According to DFT-r2SCAN, Gd<sub>3</sub>RbNa<sub>2</sub>S<sub>6</sub> (gadolinium rubidium sodium sulfide) (C2/m) (remark: without LO-TO splitting) has a top zone-centre optical mode of 277 cm⁻¹.
According to PBEsol+DMFT, MoP (molybdenum phosphide) (Fm-3m) has a maximum dynamically screened moment of a d shell in the paramagnetic state of 0.344 μB, a maximum equal-time d-shell moment of 1.825 μB and a quasiparticle mass renormalization of 1.259.
At the B3PW91 level, GeSb<sub>2</sub>Sc<sub>2</sub>Te<sub>7</sub> (P-3m1) (+2% biaxial strain in the (0001) plane) shows a calculated VBM–CBM gap of 1.33 eV.
At the mBEEF level, GeSiTa<sub>2</sub>Ti<sub>2</sub> (P4mm) shows an E<sub>form</sub> of -0.46 eV per atom.
According to DFT-r2SCAN, CoZnSb (cobalt zinc antimonide) (F-43m) has an atomic volume of 16.6 Å3/atom.
According to optB88-vdW, NbAu5 (Cmmm) has an electronic DOS in a window of about ±0.2 eV centered on the Fermi energy of 0.889 states/eV per atom.
At the DFT-r2SCAN level, Ta<sub>2</sub>NbMoC<sub>3</sub> (tantalum niobium molybdenum carbide) (R3m) shows an atomic volume of 12.1 Å3/atom.
According to DFT-PBEsol, B19 IrW (-2.25% biaxial strain in the (010) plane, other dimensions held) has an electronic DOS in a window of about ±0.2 eV centered on the Fermi energy of 0.574 states/eV per atom, a Fermi-surface average of v<sub>F</sub> of 6.138 10⁵ m/s, a strain energy per atom of 44.37 meV per atom and a half-trace of the in-plane stress tensor (compression negative) of -22.77 GPa.
According to DFT-PBEsol, CdZn<sub>2</sub>S<sub>3</sub> (cadmium zinc sulfide) (I-4m2) (+1.5% biaxial strain in the (001) plane) (remark: without LO-TO splitting) has a top zone-centre optical mode of 310 cm⁻¹.
According to DFT (LDA), the Pd-Ni-Sn compound PdNiSn<sub>2</sub> (P4/mmm) has an electronic DOS in a window of about ±0.2 eV centered on the Fermi energy of 0.516 states/eV per atom and a Fermi-surface average of v<sub>F</sub> of 6.366 10⁵ m/s.
According to rSCAN, YTi2Ge2 (I4/mmm) has an atomic volume of 19.1 Å3/atom.
At the SOGGA level, Pb<sub>4</sub>SnTe<sub>5</sub> (lead tin telluride) (R-3m) shows a calculated minimum vertical band gap of 0.393 eV. In the lab, Pb0.8Sn0.2Te (alloy, Fm-3m) shows a band gap of 0.21 eV (300 K, p-type, near-surface region, from extrapolation of capacitance curve, electrolyte capacitance-voltage).